{"formula": "FeSe", "case": "two-dimensional structure, +2% uniaxial strain along a shortest lattice vector, other dimensions held", "xc": "LDA", "remark": "doubtful", "WF [eV]": 4.62}
{"formula": "Ti5CN4", "sg": "Immm", "case": "-1.6% uniaxial strain along [001]", "xc": "PBE", "volume [Å³ per atom]": 9.6}
{"formula": "In6N5P", "sg": "P3m1", "xc": "LDA", "mean density of states in a window of roughly ±0.4 eV centred on EF [states/eV per atom]": 0.069}
{"formula": "Mg5Zn2O7", "sg": "R-3m", "case": "+1.5% uniaxial strain along [11-20]", "xc": "PBE", "calculated direct band gap [eV]": 2.938}
{"formula": "ZrTiN2", "sg": "P4/mmm", "xc": "LDA", "ΔEf [eV atom⁻¹]": -2.10}
{"formula": "orthorhombic BaTiO3", "case": "-3% biaxial strain in the (001) plane", "xc": "HSE06", "calculated direct band gap [eV]": 4.200, "measured": "unstrained BaTiO3 (tetragonal, P4mm): smallest direct gap 3.05 eV (single crystal, 298 K, from k^2 extrapolation, optical absorption edge)"}
{"formula": "delafossite LuAgO2", "sg": "R-3m", "case": "at 1.5 GPa", "xc": "vdW-DF", "volume [Å³ per atom]": 16.6}
{"formula": "wurtzite MgO", "sg": "P63mc", "case": "+0.8% uniaxial strain along [11-20]", "xc": "PBEsol", "lowest Γ-point phonon frequency excluding acoustic modes (imaginary reported as negative) [cm⁻¹]": 195.9, "average ε∞": 3.013, "measured": "unstrained MgO (Fm-3m): electronic permittivity 2.944 (single crystal, 300 K)"}
{"formula": "Cs2SnF6", "sg": "Fm-3m", "xc": "PBEsol", "Voigt–Reuss–Hill shear modulus [GPa]": 8.01, "isotropic Young's modulus in the Voigt–Reuss–Hill (VRH) scheme [GPa]": 21.25, "C11 [GPa]": 30.50, "C12 [GPa]": 15.31, "C44 [GPa]": 8.31}
{"formula": "NiAs-type ScTe", "case": "+3% biaxial strain in the (0001) plane, other dimensions held", "xc": "SCAN", "remark": "doubtful", "mean magnitude of the group velocity on the Fermi surface [10⁵ m/s]": 3.616}
{"formula": "LaYAl2O6", "sg": "Imm2", "xc": "rSCAN", "remark": "doubtful: it includes the strain energy of another functional's geometry", "ΔEf [eV atom⁻¹]": -3.68}
{"formula": "Sr4AlGa3Si4H4", "sg": "P3m1", "xc": "PBEsol", "ΔEf [eV atom⁻¹]": -0.47}